[LAK on r2SCAN geometries] a-In–Ga–Zn–O with cation ratio In:Ga:Zn = 4:2:3, O atom (bonded to 2 In and 2 Zn; 3.31 Å from the defect) at an O vacancy (charge +2; the missing O was bonded to 2 In, 1 Ga and 1 Zn; nearest metals Zn at 2.0 Å, In at 2.3 Å, In at 2.4 Å, Ga at 2.5 Å and Ga at 2.7 Å) (remark: such values missed their lab check; a learned potential made the glass): quadrupole coupling C_Q of ¹⁷O = 3.46 MHz
[DD-PBE0 on HSE06 geometries] alpha-aluminium oxide, Cu substitutional on Al, charge 0, spin 1, about C3 symmetry, nucleus: Al with 6 O at 1.86 to 1.97 Å, 2.79 Å from the atom with the most spin, mean of 3 alike (remark: the isotropic part lacks core polarization): isotropic ²⁷Al hyperfine coupling a = -4.01 MHz, axial ²⁷Al hyperfine coupling b (A∥ = a + 2b) = 0.63 MHz
[transition-state theory on r2SCAN+rVV10 (no better than guessing on published processes)] bare TiN(100) versus amorphous Si3N4 with 4.3 NH2 and 4.3 NH per nm², initial uptake of RuO4 after the inhibitor trimethoxy(propyl)silane (100 Pa; a layer with a one-molecule gap in each cell wherever it stays), precursor at 10 Pa (remark: this method missed its lab check on sticking probabilities; first steps on ideal surfaces, not a film's selectivity; one patch of a glass that a learned potential made; the limits are for a further step that takes 1 s or no time; the slab has a lower form; this approach missed its lab check on selectivity): lower limit of log10 of the uptake rate on TiN(100) over that on Si3N4 (150 °C) = 7.5, lower limit of log10 of the uptake rate on TiN(100) over that on Si3N4 (250 °C) = 6.9, lower limit of log10 of the uptake rate on TiN(100) over that on Si3N4 (350 °C) = 6.4, upper limit of log10 of the uptake rate on TiN(100) over that on Si3N4 (150 °C) = 10.4, upper limit of log10 of the uptake rate on TiN(100) over that on Si3N4 (250 °C) = 9.2, upper limit of log10 of the uptake rate on TiN(100) over that on Si3N4 (350 °C) = 8.4
[r2SCAN] regular network Zn-O bond near the interface of a-InGaZn₄O₇ with an a-HfO₂ overlayer, 1.9 Å into the amorphous InGaZn4O7 from interface 2, total charge 0, reaction: among the atoms of Zn-O + HF, a step that breaks Zn-O, Zn-F, O-Hf, Hf-O and O-H and forms Zn-F, O-Hf, O-H and Hf-O (remark: one path at one site in one model; a more direct path may be much lower; may include a change elsewhere in the stack; an end point may not be fully relaxed; not checked against measurements): energy of the transition state relative to the neutral site alone and HF in the gas = 0.02 eV